Computed values

compound, space group, system, method, density of states within about 0.2 eV of the Fermi level [states/eV per atom], spin polarisation near the Fermi level [%], largest spin moment on one atom [μB], experiment
MnCo₂Sn, "Fm3̄m, no. 225", "ε_[110] = -3%, uniaxial", HSE06 hybrid DFT, 0.587, -61.25, 4.072, "unstrained MnCo2Sn (L2_1, Fm-3m): ordered moment = 3.6 μB (for Mn)"